Computed values

* tetragonal MnW5Si2 [P-4m2, no. 115]: r2SCAN DOS within ~0.4 eV of EF 0.519 states/eV per atom, GH 146.2 GPa, polycrystalline Young's modulus (Hill) 375.7 GPa, maximum zone-centre phonon frequency ω_max of the modelled cell 373.4 cm⁻¹, Poisson's ratio νH in the Hill approximation 0.285, longitudinal sound velocity vl (polycrystalline) 5.688 km s⁻¹
* cubic Ba2GaNbO6 [Fm-3m, no. 225]: MACE-MPA-0+D3(BJ) (machine-learned potential) (remark: without LO-TO splitting) highest-frequency Γ mode without LO–TO splitting 754 cm⁻¹
* orthorhombic Ca2Ni4B4ON [Cmmm, no. 65]: BEEF-vdW atomic volume 10.8 Å³/atom
* trigonal MgMn2P2 [P-3m1, no. 164]: r2SCAN (remark: doubtful) bulk modulus K 68 GPa
* monoclinic VIr2Ni2 [C2/m, no. 12]: PET-OMat-S (machine-learned potential) formation energy -0.26 eV atom⁻¹
* TiIrCoAl [F-43m], at 8 GPa: SevenNet-l3i5 (machine-learned potential) (remark: without LO-TO splitting) highest-frequency Γ mode without LO–TO splitting 277 cm⁻¹
* Sc4As3Se [Pm-3m]: HSE06 (remark: without LO-TO splitting) highest-frequency Γ mode without LO–TO splitting 253 cm⁻¹
* orthorhombic zirconium monogermanide [Cmcm, no. 63], +1.5% biaxial strain in the (001) plane: LDA (remark: without LO-TO splitting) highest-frequency Γ mode without LO–TO splitting 252 cm⁻¹
* PbBrI [R-3m]: HSE06+D3 length of lattice vector a 4.539 Å, lattice parameter c 40.95 Å, crystal density 5.646 g/cm3, avg. NN distance rNN 3.146 Å, shortest center-to-vertex distance in the I coordination polyhedron 3.229 Å, maximum first-shell bond length around iodine 3.229 Å
* monoclinic InSbS3 [C2/m, no. 12]: LDA (remark: without LO-TO splitting) highest-frequency Γ mode without LO–TO splitting 313 cm⁻¹
* tetragonal HgZnPb2Bi4 [I-4, no. 82], on the lattice of HgZnSn2Bi4: r2SCAN avg. NN distance rNN 2.787 Å, Pb-site bond length averaged over the 4 nearest neighbours 2.984 Å
* trigonal BaH2CdO2Cl2 [P3m1, no. 156]: mBEEF mh* (harmonic average over directions) 3.275 m_0
* orthorhombic MgGaAsO [Pca21, no. 29]: r2SCAN length of lattice vector a 6.244 Å, cell length b 7.187 Å, lattice parameter c 6.005 Å, crystal density 4.559 g/cm3, avg. NN distance rNN 2.102 Å, mean nearest-neighbour distance of Ga 1.971 Å
* tetragonal YCu2GeSi [I4mm, no. 107]: HSE06 elastic constant C33 185.6 GPa, elastic constant C44 86.77 GPa, Poisson's ratio νH in the Hill approximation 0.251, longitudinal sound velocity vl (polycrystalline) 5.521 km s⁻¹, S-wave velocity of the polycrystalline material 3.182 km s⁻¹, Debye temperature from elastic constants 414.9 K
* VF5 [Cc], at 0.5 GPa: r2SCAN+D3(BJ) minimum optical phonon frequency ω_min at the Γ point (imaginary modes negative) 21.80 cm⁻¹
* monoclinic MgZnSe2 [Cm, no. 8]: WC atomic volume 25.0 Å³/atom
* rhombohedral NaOsF6 [R-3, no. 148]: SevenNet-0 (machine-learned potential) (remark: doubtful: the cell is unstable against strain in DFT) elastic constant C11 23.81 GPa, elastic constant C12 37.47 GPa, elastic constant C13 18.98 GPa, elastic constant C33 27.93 GPa, elastic constant C44 6.03 GPa
* YLuVAsO8 [I-4m2]: LDA+U calculated lowest direct band-gap energy E_dir 3.597 eV
* trigonal ScTlGeF6 [P312, no. 149]: MGGAC (remark: doubtful) electron band mass 1.98 m_0
* trigonal La2AuCuGe2 [P3m1, no. 156]: HSE06 calculated band gap 0.00 eV
* trigonal Hf2ZrTiN4 [P3m1, no. 156]: PBEsol (remark: without LO-TO splitting) highest-frequency Γ mode without LO–TO splitting 669 cm⁻¹
* cubic Gd3ScO [Pm-3m, no. 221]: PBEsol (remark: not the ground state) atomic volume 22.5 Å³/atom
* A15 Nb3Rh, -0.75% biaxial strain in the (001) plane: r2SCAN (remark: without LO-TO splitting) highest-frequency Γ mode without LO–TO splitting 303 cm⁻¹
* rhombohedral Ba3Sc4O9 [R-3m, no. 166], on the lattice of Ba3Lu4O9: SCAN0 calculated lowest direct band-gap energy E_dir 5.794 eV